HSEsol predicts that a (100) thin film of LaAg4Al2 (≈10-Å-thick layer with the outermost Ag substituted by Au, indices in the ordered crystal's lattice basis) has a work function of 4.19 eV.
PBEsol gives YCu4Ga6 (P-6m2) an energy of formation of -0.26 eV per atom.
PBEsol predicts that Nb3Mo (Fmmm) has a volume of 16.8 Å³ per atom.
optB88-vdW gives the (110) surface of Sn4SeTe3 (P2/c) (11.1 Å film) an electron affinity of 3.73 eV.
HSE06 gives Cd_{Ta} in L12 TaIr3 (1 in every 8 substituted) a density of states within about 0.4 eV of the Fermi level of 0.306 states/eV per atom.
PBEsol gives Ni substituting for Pt (next to 8 Pt and 4 V) in V2Pt3 (I4/mmm) (1 in 15) a substitution energy of 0.56 eV.
PBEsol gives Hf_{Ta} in A15 Ta3Sn (1 in every 24 substituted) a substitution energy of 0.00 eV.
r²SCAN+rVV10+SOC predicts that Pb_{In} (4-fold site) in Ni3In7 (No. 229) (1 in every 28 substituted) has a density of states within about 0.4 eV of the Fermi level of 0.265 states/eV per atom.
r²SCAN+D4 predicts that Cu_{Si} in andalusite (Al2SiO5) (1 in every 4 substituted) has a net spin moment of the cell of 3 μB and a largest spin moment on one atom of 1.119 μB.
HSEsol+SOC predicts that a (100) thin film of AuGeTe4 (slab thickness of about 10 Å, surface indexed in the ordered cell) has a calculated band gap of 0.00 eV.
LDA gives neutral V_{Zn} (site 2 of 2) in MgCdZn4O6 (No. 143) (calculated in a cell of 36 atoms) a calculated widest gap near the Fermi level of 1.002 eV and a calculated gap between filled and empty levels of 0.000 eV.
HSE06 predicts that I substituting for Se (next to 6 Pb) in Pb3Sn2S3Se2 (Cm) (1 in 6) (remark: doubtful: the cells may differ in a second way, such as a distortion that only some of them made, so their differences needn't come from the stated change) has a calculated widest gap near the Fermi level of 0.337 eV and a calculated gap between filled and empty levels of 0.000 eV.